Crystal; Space group; System; Theory; Remark; Result
(010) Sc₄SbBi₃ surface; P2/c; 8.3 Å thick film; DFT-LDA; -; density of states within about 0.2 eV of the Fermi level 0.431 states/eV per atom
Mg7ScRh2Ag6; I4mm; -; r²SCAN; doubtful: the k-mesh, or the interpolation on it, may be too coarse; "lattice constant a 4.539 Å; lattice constant c 27.01 Å"
(110) PtSnGe surface; F-43m; 4.4 Å thick film; r²SCAN; -; calculated band gap 0.00 eV
Rb₂Sb₂Al₂O₇; P-3m1; -; HSE; -; "calculated widest gap near the Fermi level 4.665 eV; calculated gap between filled and empty levels 4.665 eV"